DFT results

r2SCAN+rVV10 gives a free-standing (10-10) film of 6 cation layers cut from wurtzite (P63mc) ZnO (2×1 cell, with 1 H2O taken up on each face per 34 Å² cell) (remark: not checked against measurements) a surface stress along the 6.46 Å cell edge (tensile positive) of -0.33 N/m, an in-plane surface stress normal to the 6.46 Å lattice vector (positive = tensile) of 0.11 N/m and a magnitude of the surface shear stress along the 6.46 Å cell edge of 0.00 N/m.